PW91 run on WS2 (tungsten disulfide) (P21/c), -3% uniaxial strain along [001] finished: density of states within about 0.4 eV of the Fermi energy = 0.241 states/eV per atom
r2SCAN+rVV10 run on Co3RuSi8 (Cmmm) finished: density of states within about 0.4 eV of the Fermi energy = 0.358 states/eV per atom
DFT-PBE run on TaSi2C3 (P3m1) finished: density of states within about 0.4 eV of the Fermi energy = 0.209 states/eV per atom
DFT-PBEsol run on Sn4S5Se2Te (Cm) (remark: doubtful) finished: density of states within about 0.4 eV of the Fermi energy = 0.132 states/eV per atom
DFT-r2SCAN run on NbHfO4 (P21/c) (remark: doubtful) finished: density of states within about 0.4 eV of the Fermi energy = 0.528 states/eV per atom
r2SCAN+D3(BJ) run on SnInSr (Pnma) finished: density of states within about 0.4 eV of the Fermi energy = 0.348 states/eV per atom
PBE+D3(BJ) run on ZrWS4 (P-3m1) finished: density of states within about 0.4 eV of the Fermi energy = 0.155 states/eV per atom, GH = 24.83 GPa, Young's modulus (Voigt–Reuss–Hill average) = 64.36 GPa, elastic stiffness constant C11 = 171.2 GPa, elastic stiffness constant C12 = 67.74 GPa, elastic stiffness constant C13 = 8.55 GPa
DFT-PBE run on HfZr2NbO8 (Pmm2), -3% uniaxial strain along [100] (remark: doubtful) finished: density of states within about 0.4 eV of the Fermi energy = 0.263 states/eV per atom